Calculated properties

Compound & Case & Functional & Remark & ¹⁷O NMR quadrupolar coupling parameter C_Q [MHz] \\
\hline
amorphous InGaZnO$_{4}$ cooled from the melt at 270 K/ps & O atom (bonded to 2 Ga and 1 Zn; 3.55 Å from the defect) at an O vacancy holding two H (charge 0; as two H on metals; the missing O was bonded to 2 In and 2 Zn; nearest metals Zn at 1.8 Å, Zn at 2.0 Å, In at 2.2 Å, Ga at 3.4 Å and Ga at 3.5 Å) & HSE06 on r2SCAN geometries & such values missed their lab check; a learned potential made the glass; includes a lasting rearrangement of the glass & 6.13 \\